{"compound": "ErNiC2", "space_group": "Amm2, no. 38", "system": "neutral vacancy on the Er sublattice (V(Er)), Er-rich", "method": "DFT-r2SCAN", "formation energy [eV]": 3.88}
{"compound": "chalcostibite CuSbS2", "space_group": "Pnma", "system": "(102) surface, ending in S over 2 Cu, from the bulk band edges", "method": "r²SCAN+rVV10", "ionization energy [eV]": 5.01, "expt.": "CuSbS2 (Pnma): ionisation energy = 4.98 eV (XPS)"}
{"compound": "wurtzite zinc oxide", "system": "N incorporated on the O sublattice (N(O)), in the growth that favours it most", "method": "r²SCAN with HSE06 band edges", "formation energy with Fermi level at valence band top (charge +1) [eV]": 1.60, "formation energy with Fermi level at valence band top (charge 0) [eV]": 2.41, "formation energy with Fermi level at valence band top (charge -1) [eV]": 3.98}
{"compound": "monoclinic aluminum niobate", "system": "(010) surface, top layer AlNbO4, then AlNbO4, from the bulk band edges", "method": "DFT-HSE06", "ionization energy [eV]": 8.07}
{"compound": "barium hexathiohypodiphosphate", "space_group": "P21/c, no. 14", "system": "vacancy on the P sublattice (V(P))", "method": "r²SCAN+rVV10 with HSE06 band edges", "transition level above valence band (+1/-1) [eV]": 2.25, "transition level below conduction band (+1/-1) [eV]": 2.05}
{"compound": "rhombohedral lanthanum aluminate", "space_group": "R-3c, no. 167", "system": "Mg incorporated on the La sublattice (Mg(La))", "method": "r²SCAN with HSE06 band edges", "transition level above valence band (0/-1) [eV]": 0.80, "transition level below conduction band (0/-1) [eV]": 4.51}
{"compound": "copper hydrogen phosphate", "space_group": "R-3, no. 148", "system": "(02-21) surface, top layer O (out of CuO), then H, 3 O, P, Cu (out of CuO), O, O, HPO, CuO, Cu, HPO, O, 2 O, 2 O, O, HPO, Cu, CuO, HPO, O, O and CuO", "method": "DFT-r2SCAN", "surface energy [J/m2]": 0.52}
{"compound": "MnCo2Al4", "space_group": "R-3m, no. 166", "system": "(01-12) surface, top layer Al, then Al and Co", "method": "DFT-r2SCAN", "work function [eV]": 4.31}
{"compound": "TiTa3O6", "space_group": "R-3, no. 148", "system": "(11-20) surface, top layer O, then O (out of TaO2), TaO (out of TaO2) and TaO", "method": "r²SCAN+U", "surface energy [J/m2]": 1.29}
{"compound": "ZnAsF5", "space_group": "C2/c", "system": "interstitial F", "method": "r²SCAN with HSE06 band edges", "transition level above valence band (+1/-1) [eV]": 2.97, "transition level below conduction band (+1/-1) [eV]": 3.56}
{"compound": "calcium pyrotantalate", "space_group": "C2/m, no. 12", "system": "Cl incorporated on the O sublattice (Cl(O)), site 8j at 0.23 0.16 0.21", "method": "r²SCAN with HSE06 band edges", "zero phonon line (hole capture at charge 0) [eV]": 4.30, "relaxation energy (hole capture at charge 0) [eV]": 1.30, "mean phonon energy (hole capture at charge 0) [meV]": 58, "lower bound on the Huang Rhys factor (hole capture at charge 0)": 22.3, "classical barrier to nonradiative capture (hole capture at charge 0) [eV]": 1.73, "emission peak if radiative (hole capture at charge 0) [eV]": 3.00}
{"compound": "10H-silicon carbide", "space_group": "P3m1, no. 156", "system": "vacancy on the Si sublattice (V(Si)), site 1b at 1/3 2/3 0.1", "method": "r²SCAN with HSE06 band edges", "transition level below conduction band (+2/+1) [eV]": 1.59, "transition level above valence band (-1/-2) [eV]": 2.49, "transition level below conduction band (-1/-2) [eV]": 0.41}